DFT results

According to PBEsol, V2WGe6 (space group C222) has a formation energy of -0.18 eV/atom.

At the HSE06 level, CoRu4Hf5 (space group P4/mmm) (remark: doubtful: it includes the strain energy of another functional's geometry) shows a formation energy of -0.82 eV/atom.

At the r2SCAN+rVV10 level, Zn5MnHf6 (space group Immm) shows a formation energy of -0.22 eV/atom.

According to r²SCAN, LaNaCs2Br4Cl2 (space group I4/mmm) has a formation energy of -2.32 eV/atom.

At the r²SCAN level, NiWSi (space group Pnma) shows a formation energy of -0.35 eV/atom.

According to PET-OMat-S (machine-learned potential), Zn3Cu2Rh2 (space group R-3m) has a formation energy of -0.22 eV/atom.

According to LAK, RhSb3Se3S5 (space group Cm) (remark: doubtful: it includes the strain energy of another functional's geometry) has a formation energy of -0.23 eV/atom.

At the HSE06 level, NiTa (space group P4/nmm) (remark: doubtful: it includes the strain energy of another functional's geometry) shows a formation energy of -0.25 eV/atom.